Mo2TaTi2(0001) (R-3m), thickness t = 13.9 Å; EAM (force field); surface energy σ: 1.72 J m-2